CoAl (Pm-3m), in compression along [100], other stresses relaxed | PBEsol (remark: past the first instability in r2SCAN) | true compressive stress (at 20% compressive strain) 101.6 GPa | true compressive stress (at 22% compressive strain) 115.3 GPa | true compressive stress (at 24% compressive strain) 132.6 GPa | true compressive stress (at 26% compressive strain) 152.9 GPa | true compressive stress (at 28% compressive strain) 175.4 GPa | true compressive stress (at 30% compressive strain) 201.0 GPa
rhombohedral GeTe (R3m), polar rhombohedral structure, in compression along [2-1-10], other stresses relaxed | PBEsol | true compressive stress (at 0.8% compressive strain) 0.65 GPa | true compressive stress (at 2% compressive strain) 1.55 GPa | true compressive stress (at 4% compressive strain) 3.02 GPa | true compressive stress (at 6% compressive strain) 4.45 GPa | true compressive stress (at 8% compressive strain) 5.70 GPa | true compressive stress (at 10% compressive strain) 7.02 GPa
ZnO (P63mc), wurtzite structure, in compression along [2-1-10], other stresses relaxed | PBEsol (remark: past the first instability in r2SCAN) | true compressive stress (at 14% compressive strain) 20.6 GPa | true compressive stress (at 16% compressive strain) 25.2 GPa | true compressive stress (at 18% compressive strain) 30.9 GPa | true compressive stress (at 20% compressive strain) 37.7 GPa | true compressive stress (at 22% compressive strain) 45.9 GPa | true compressive stress (at 24% compressive strain) 55.9 GPa
cubic Al3Sc (Pm-3m), L12 phase, uniaxially compressed along [110] with the remaining stresses relaxed to zero | RPBE (remark: past the first instability in r2SCAN) | true compressive stress (at 18% compressive strain) 69.1 GPa | true compressive stress (at 20% compressive strain) 83.4 GPa | true compressive stress (at 22% compressive strain) 99.3 GPa | true compressive stress (at 24% compressive strain) 118.5 GPa | true compressive stress (at 26% compressive strain) 140.8 GPa | true compressive stress (at 28% compressive strain) 164.1 GPa
cubic RuSi (Pm-3m), compressed along the [100] axis, cell otherwise free to relax | PBEsol (remark: past the first instability in r2SCAN) | true compressive stress (at 12% compressive strain) 80.8 GPa | true compressive stress (at 14% compressive strain) 93.4 GPa | true compressive stress (at 16% compressive strain) 96.8 GPa | true compressive stress (at 17% compressive strain) 96.6 GPa | true compressive stress (at 17.5% compressive strain) 95.7 GPa | true compressive stress (at 18% compressive strain) 92.6 GPa
InAs (F-43m), in compression along [111], other stresses relaxed | r2SCAN (remark: past the first instability in r2SCAN) | true compressive stress (at 20% compressive strain) 14.3 GPa | true compressive stress (at 22% compressive strain) 14.6 GPa | true compressive stress (at 24% compressive strain) 14.5 GPa | true compressive stress (at 26% compressive strain) 11.8 GPa
cubic Rh (Fm-3m), compressed along the [110] axis, cell otherwise free to relax | r2SCAN (remark: past the first instability in r2SCAN) | true compressive stress (at 19% compressive strain) 115.1 GPa | true compressive stress (at 20% compressive strain) 122.8 GPa | true compressive stress (at 22% compressive strain) 150.4 GPa